DFT results

| Crystal | Symmetry | Case | Theory | Remark | Result |
|---|---|---|---|---|---|
| wurtzite MgS | - | (10-10) facet | r²SCAN+rVV10 | about 0.3 eV less on a face of like energy | electron affinity χ from a semilocal functional 2.60 eV; semi-local DFT ionization potential (IP) 6.86 eV |
| orthorhombic Ca2PO3N | Pnma, #62 | - | r²SCAN+rVV10 | - | hole polaron level depth (ε_pol − E_VBM) 1.89 eV; EST (hole) 0.708 eV |
| LiLa2S3 | Pnma | - | r2SCAN | - | mass density 4.76 g/cm³; ΔE vs. competing phases 8 meV per atom; E_coh 5.29 eV atom⁻¹; DOS at the Fermi level 0.25 per eV per atom |
| orthorhombic ZnRhTm | Pnma, #62 | - | r2SCAN | 4f moments left out | magnetic moment 0.00 μ_B/atom |
| hexagonal CuSe | - | (21-30) facet | r2SCAN | - | work function 5.24 eV |
| alpha-Bi2Rh | - | - | r²SCAN+rVV10 | - | E_surf for the lowest-energy termination of the most easily formed face 0.65 J/m²; work function of the most stable termination of the lowest-energy surface 4.11 eV |
| rhombohedral BiLiS2 | R-3m, #166 | no spin | r2SCAN | - | mass density 5.40 g/cm³; E_coh 3.29 eV atom⁻¹ |
| monoclinic Bi4Y7 | C2/m, #12 | - | r²SCAN+rVV10 | the magnetic order is undecided | magnetic moment 0.40 μ_B/atom |
| Li7AgMg48Sc8O64 | I4/mmm | - | r2SCAN | - | volume 9.4 Å^3/atom |
| monoclinic GaRbSe2 | C2/c, #15 | - | HSE06 | - | calculated direct band gap 3.46 eV |
| orthorhombic HfAl2O5 | Cmcm, #63 | - | r2SCAN | - | formation energy per atom -3.40 eV atom⁻¹ |
| tetragonal Zr2Mg3O7 | I4/mmm, #139 | - | r2SCAN | - | volume 13.2 Å^3/atom |
| tetragonal AlZn2AgSe4 | I-42m, #121 | (102) facet | r2SCAN | - | surface energy γ 0.43 J/m² |
| orthorhombic IrNd3Si2 | Pnma, #62 | neutral neodymium vacancy defect | r2SCAN | 4f moments left out | change in total supercell magnetisation on introducing a vacancy 0.00 μ_B |
| tetragonal TaGaSr2O6 | I4/m, #87 | - | DD-r²SCANH with spin-orbit coupling | - | DD-r2SCANH minimum direct gap minus fundamental gap 0.00 eV |
| wurtzite-stannite HgCu2SiS4 | - | - | r²SCANh | - | formation energy per atom -0.54 eV atom⁻¹ |